DFT results

Ba$_2$GaPuS$_5$ (Cmc2$_1$) by r2SCAN+rVV10 → Pu spin moment magnitude (with SOC) 4.45 Bohr magnetons
Tl2Rh2US6 (C2/m, monoclinic) by r2SCAN → U spin moment magnitude (with SOC) 1.51 Bohr magnetons
BaPuS3 (Pnma) by r2SCAN+rVV10 → Pu spin moment magnitude (with SOC) 3.74 Bohr magnetons, net spin moment with SOC 3.84 μB per formula unit
HfMn2Pt8 (C2/m) by r2SCAN → Mn spin moment magnitude (with SOC) 4.01 Bohr magnetons
CrGeIrO$_6$ (P4$_2$nm) by r2SCAN+U → Cr spin moment magnitude (with SOC) 2.26 Bohr magnetons, Ir spin moment magnitude (with SOC) 0.63 Bohr magnetons, net spin moment with SOC 1.16 μB per formula unit
YbPt$_4$Hg (F-43m) by r2SCAN → Yb spin moment magnitude (with SOC) 0.24 Bohr magnetons, net spin moment with SOC 0.28 μB per formula unit
AcGaNpO$_6$ (P312) by r2SCAN → Np spin moment magnitude (with SOC) 0.95 Bohr magnetons, net spin moment with SOC 0.95 μB per formula unit
Hg$_2$Cr$_2$TaS$_6$ (C2/m) by r2SCAN+rVV10 → Cr spin moment magnitude (with SOC) 2.49 Bohr magnetons
LaGd2Mg3Pd2Au (Amm2) by r2SCAN → Gd spin moment magnitude (with SOC) 7.18 Bohr magnetons
CrPd9Au2 (P4/mmm) by r2SCAN → Cr spin moment magnitude (with SOC) 3.26 Bohr magnetons
Gd$_3$TaO$_7$ (P-1) by r2SCAN → Gd spin moment magnitude (with SOC) 6.81 Bohr magnetons
TlAg2RuCl6 (R-3, rhombohedral) by r2SCAN+rVV10 → Ru spin moment magnitude (with SOC) 0.70 Bohr magnetons